DFT results

- TiSi (space group Pnma), Pt incorporated on the Si sublattice (PtSi): optB86b-vdW on r²SCAN geometries (remark: not checked against measurements) heat of solution of platinum (references: bulk Pt and bulk Si) 0.48 eV
- Mo2N (space group I4_1/amd), Pd incorporated on the Mo sublattice (PdMo): RPBE on r²SCAN geometries (remark: not checked against measurements; the host's order may not be its lowest; the perfect host can distort, which makes this less sure; may not be converged with the cell's size) heat of solution of palladium (references: bulk Pd and bulk Mo) 0.57 eV